trigonal ordered HgS0.8Te0.2 (space group P3m1, no. 156) by r2SCAN (remark: without LO-TO splitting) → ω_max(Γ) 277 cm⁻¹
rhombohedral Cu3VS3Se (space group R3m, no. 160) by PBEsol → static k value 8.3
brownmillerite barium indate, uniaxial [100] strain of +2.4% by PBEsol (remark: doubtful) → average electronic part of the relative permittivity 4.688, n_avg (long-wavelength limit, mean over directions) 2.165
cubic Hf4PdPt3Ge4 (space group P-43m, no. 215), constrained to the Ti4PdPt3Ge4 lattice by r2SCAN (remark: without LO-TO splitting) → ω_max(Γ) 253 cm⁻¹